First-principles data

Formula  Space group  Method  Result
BeCdSn2P4  I-4  DFT-HSE06  computed minimum direct energy gap 1.59 eV; computed band gap with SOC 1.55 eV
phoenicochroite (Pb2CrO5)  -  DFT-HSE06  computed minimum direct energy gap 2.86 eV
Ca3Al2As4  C2/c  DFT-HSE06  computed minimum direct energy gap 1.73 eV; computed band gap with SOC 1.70 eV
Mg2ZnO3  P-3m1  DFT-r2SCAN  computed minimum direct energy gap 3.98 eV
K2HfO3  P6_3/mcm  DFT-HSE06  computed minimum direct energy gap 5.79 eV
FeSbTe  P2_1/c  DFT-r2SCAN  computed minimum direct energy gap 0.71 eV